Computed values

the gas-phase reaction Ge(NMe2) → Ge + NMe2 was studied in a collision-limit estimate on CCSD(T)//PBE0-D3(BJ) (remark: not checked against measurements), where its log10 of an upper bound on the high-pressure rate constant in s⁻¹ (200 °C) equals -17.4, its log10 of an upper bound on the high-pressure rate constant in s⁻¹ (300 °C) equals -11.5 and its log10 of an upper bound on the high-pressure rate constant in s⁻¹ (400 °C) equals -7.3.
Within a collision-limit estimate on ωB97M-V//PBE0-D3(BJ), the gas-phase reaction Hf(NMe2)(OMe)3 → Hf(OMe)3 + NMe2 (remark: not checked against measurements) is found to have a log10 of an upper bound on the high-pressure rate constant in s⁻¹ (200 °C) of -20.7, a log10 of an upper bound on the high-pressure rate constant in s⁻¹ (300 °C) of -13.5 and a log10 of an upper bound on the high-pressure rate constant in s⁻¹ (400 °C) of -8.4.
the gas-phase reaction LaCl2I → LaCl2 + I was studied in a collision-limit estimate on CCSD(T)//PBE0-D3(BJ) (remark: not checked against measurements), where its log10 of an upper bound on the high-pressure rate constant in s⁻¹ (200 °C) equals -25.2, its log10 of an upper bound on the high-pressure rate constant in s⁻¹ (300 °C) equals -18.0 and its log10 of an upper bound on the high-pressure rate constant in s⁻¹ (400 °C) equals -13.0.
the gas-phase reaction Ni(dmp)2 → Ni(dmp) + dmp (dmp: 3-dimethylaminopropyl) was studied in a collision-limit estimate on PBE0-D3(BJ) (remark: not checked against measurements), where its log10 of an upper bound on the high-pressure rate constant in s⁻¹ (200 °C) equals -8.1, its log10 of an upper bound on the high-pressure rate constant in s⁻¹ (300 °C) equals -2.7 and its log10 of an upper bound on the high-pressure rate constant in s⁻¹ (400 °C) equals 1.1.
the gas-phase reaction SiMeF3 → SiF3 + Me was studied in a collision-limit estimate on r²SCAN-D4//PBE0-D3(BJ) (remark: not checked against measurements), where its log10 of an upper bound on the high-pressure rate constant in s⁻¹ (200 °C) equals -25.4, its log10 of an upper bound on the high-pressure rate constant in s⁻¹ (300 °C) equals -17.7 and its log10 of an upper bound on the high-pressure rate constant in s⁻¹ (400 °C) equals -12.4.
the gas-phase reaction Mo(MeCp)(CO)2(NO) → Mo(CO)2(NO) + MeCp was studied in a collision-limit estimate on ωB97M(2)//PBE0-D3(BJ) (remark: not checked against measurements; far from the other functionals), where its log10 of an upper bound on the high-pressure rate constant in s⁻¹ (200 °C) equals -37.9, its log10 of an upper bound on the high-pressure rate constant in s⁻¹ (300 °C) equals -27.6 and its log10 of an upper bound on the high-pressure rate constant in s⁻¹ (400 °C) equals -20.4.
the gas-phase reaction Zr(NMe2)3(dmae) → Zr(NMe2)3 + dmae (dmae: 2-dimethylaminoethoxo) was studied in a collision-limit estimate on ωB97M-V//PBE0-D3(BJ) (remark: not checked against measurements), where its log10 of an upper bound on the high-pressure rate constant in s⁻¹ (200 °C) equals -36.4, its log10 of an upper bound on the high-pressure rate constant in s⁻¹ (300 °C) equals -26.4 and its log10 of an upper bound on the high-pressure rate constant in s⁻¹ (400 °C) equals -19.3.
the gas-phase reaction AlCl2(OSiH3) → AlCl(OSiH3) + Cl was studied in a collision-limit estimate on PBE0-D3(BJ) (remark: not checked against measurements), where its log10 of an upper bound on the high-pressure rate constant in s⁻¹ (200 °C) equals -34.9, its log10 of an upper bound on the high-pressure rate constant in s⁻¹ (300 °C) equals -25.8 and its log10 of an upper bound on the high-pressure rate constant in s⁻¹ (400 °C) equals -19.4.
Within a collision-limit estimate on PBE0-D3(BJ), the gas-phase reaction SnCl3(NiPr2) → SnCl3 + NiPr2 (remark: not checked against measurements) is found to have a log10 of an upper bound on the high-pressure rate constant in s⁻¹ (200 °C) of -5.4, a log10 of an upper bound on the high-pressure rate constant in s⁻¹ (300 °C) of -1.0 and a log10 of an upper bound on the high-pressure rate constant in s⁻¹ (400 °C) of 2.2.
Within a collision-limit estimate on ωB97M-V//PBE0-D3(BJ), the gas-phase reaction Sr(mmp)2 → Sr(mmp) + mmp (mmp: 1-methoxy-2-methyl-2-propoxo) (remark: not checked against measurements) is found to have a log10 of an upper bound on the high-pressure rate constant in s⁻¹ (200 °C) of -28.3, a log10 of an upper bound on the high-pressure rate constant in s⁻¹ (300 °C) of -19.7 and a log10 of an upper bound on the high-pressure rate constant in s⁻¹ (400 °C) of -13.7.
Within a collision-limit estimate on ωB97M(2)//PBE0-D3(BJ), the gas-phase reaction Ir(C5Me5)(cod) → Ir(cod) + C5Me5 (cod: 1,5-cyclooctadiene) (remark: not checked against measurements; far from the other functionals) is found to have a log10 of an upper bound on the high-pressure rate constant in s⁻¹ (200 °C) of -36.0, a log10 of an upper bound on the high-pressure rate constant in s⁻¹ (300 °C) of -25.9 and a log10 of an upper bound on the high-pressure rate constant in s⁻¹ (400 °C) of -18.9.
the gas-phase reaction Hf(OMe)4(PMe3) → Hf(OMe)4 + PMe3 was studied in a collision-limit estimate on ωB97M-V//PBE0-D3(BJ) (remark: not checked against measurements), where its log10 of an upper bound on the high-pressure rate constant in s⁻¹ (200 °C) equals 12.2.
the gas-phase reaction Sc(hfac)3 → Sc(hfac)2 + hfac (hfac: hexafluoroacetylacetonato) was studied in a collision-limit estimate on r²SCAN-D4//PBE0-D3(BJ) (remark: not checked against measurements; the functionals disagree widely; the program warned about an electronic state), where its log10 of an upper bound on the high-pressure rate constant in s⁻¹ (200 °C) equals -24.1, its log10 of an upper bound on the high-pressure rate constant in s⁻¹ (300 °C) equals -16.1 and its log10 of an upper bound on the high-pressure rate constant in s⁻¹ (400 °C) equals -10.5.
the gas-phase reaction Zr(SiH3)(OMe)3 → Zr(OMe)3 + SiH3 was studied in a collision-limit estimate on PBE0-D3(BJ) (remark: not checked against measurements), where its log10 of an upper bound on the high-pressure rate constant in s⁻¹ (200 °C) equals -9.4, its log10 of an upper bound on the high-pressure rate constant in s⁻¹ (300 °C) equals -4.5 and its log10 of an upper bound on the high-pressure rate constant in s⁻¹ (400 °C) equals -1.1.
the gas-phase reaction Si3H8 → SiH2(SiH3) + SiH3 was studied in a collision-limit estimate on CCSD(T)//PBE0-D3(BJ) (remark: not checked against measurements), where its log10 of an upper bound on the high-pressure rate constant in s⁻¹ (200 °C) equals -15.6, its log10 of an upper bound on the high-pressure rate constant in s⁻¹ (300 °C) equals -9.6 and its log10 of an upper bound on the high-pressure rate constant in s⁻¹ (400 °C) equals -5.4.
Within a collision-limit estimate on PBE0-D3(BJ), the gas-phase reaction IrCl(PF3)2 → IrCl(PF3) + PF3 (remark: not checked against measurements; spin-orbit coupling is treated only roughly) is found to have a log10 of an upper bound on the high-pressure rate constant in s⁻¹ (200 °C) of -9.0, a log10 of an upper bound on the high-pressure rate constant in s⁻¹ (300 °C) of -3.9 and a log10 of an upper bound on the high-pressure rate constant in s⁻¹ (400 °C) of -0.4.
the gas-phase reaction Si(NHtBu)(NMe2)3 → Si(NMe2)3 + NHtBu was studied in a collision-limit estimate on PBE0-D3(BJ) (remark: not checked against measurements), where its log10 of an upper bound on the high-pressure rate constant in s⁻¹ (200 °C) equals -24.3, its log10 of an upper bound on the high-pressure rate constant in s⁻¹ (300 °C) equals -16.3 and its log10 of an upper bound on the high-pressure rate constant in s⁻¹ (400 °C) equals -10.7.
Within a collision-limit estimate on ωB97M(2)//PBE0-D3(BJ), the gas-phase reaction HfF2(OH)2 → HfF2(OH) + OH (remark: not checked against measurements) is found to have a log10 of an upper bound on the high-pressure rate constant in s⁻¹ (200 °C) of -43.2, a log10 of an upper bound on the high-pressure rate constant in s⁻¹ (300 °C) of -32.7 and a log10 of an upper bound on the high-pressure rate constant in s⁻¹ (400 °C) of -25.3.
the gas-phase reaction HfI2 → HfI + I was studied in a collision-limit estimate on ωB97M(2)//PBE0-D3(BJ) (remark: not checked against measurements; spin-orbit coupling is treated only roughly), where its log10 of an upper bound on the high-pressure rate constant in s⁻¹ (200 °C) equals -25.6, its log10 of an upper bound on the high-pressure rate constant in s⁻¹ (300 °C) equals -18.2 and its log10 of an upper bound on the high-pressure rate constant in s⁻¹ (400 °C) equals -13.0.
Within a collision-limit estimate on CCSD(T)//PBE0-D3(BJ), the gas-phase reaction GeH2Et2 → GeH2Et + Et (remark: not checked against measurements) is found to have a log10 of an upper bound on the high-pressure rate constant in s⁻¹ (200 °C) of -14.8, a log10 of an upper bound on the high-pressure rate constant in s⁻¹ (300 °C) of -8.7 and a log10 of an upper bound on the high-pressure rate constant in s⁻¹ (400 °C) of -4.4.
the gas-phase reaction Cu(hfac)(C2Me2) → Cu(hfac) + butyne (C2Me2: 2-butyne, butyne: 2-butyne, hfac: hexafluoroacetylacetonato) was studied in a collision-limit estimate on PBE0-D3(BJ) (remark: not checked against measurements), where its log10 of an upper bound on the high-pressure rate constant in s⁻¹ (200 °C) equals -0.4, its log10 of an upper bound on the high-pressure rate constant in s⁻¹ (300 °C) equals 2.9 and its log10 of an upper bound on the high-pressure rate constant in s⁻¹ (400 °C) equals 5.3.
Within a collision-limit estimate on PBE0-D3(BJ), the gas-phase reaction SiH2(AsH3) → SiH2 + AsH3 (remark: not checked against measurements; a species has a lower, rearranged form) is found to have a log10 of an upper bound on the high-pressure rate constant in s⁻¹ (200 °C) of 5.8, a log10 of an upper bound on the high-pressure rate constant in s⁻¹ (300 °C) of 7.6 and a log10 of an upper bound on the high-pressure rate constant in s⁻¹ (400 °C) of 8.9.
the gas-phase reaction RhCp(chd) → Rh(chd) + Cp (chd: 1,3-cyclohexadiene) was studied in a collision-limit estimate on PBE0-D3(BJ) (remark: not checked against measurements; a structure keeps a stray imaginary mode), where its log10 of an upper bound on the high-pressure rate constant in s⁻¹ (200 °C) equals -27.5, its log10 of an upper bound on the high-pressure rate constant in s⁻¹ (300 °C) equals -19.0 and its log10 of an upper bound on the high-pressure rate constant in s⁻¹ (400 °C) equals -13.1.
the gas-phase reaction AsCl2(OtBu) → AsCl2 + OtBu was studied in a collision-limit estimate on PBE0-D3(BJ) (remark: not checked against measurements), where its log10 of an upper bound on the high-pressure rate constant in s⁻¹ (200 °C) equals -12.3, its log10 of an upper bound on the high-pressure rate constant in s⁻¹ (300 °C) equals -6.7 and its log10 of an upper bound on the high-pressure rate constant in s⁻¹ (400 °C) equals -2.8.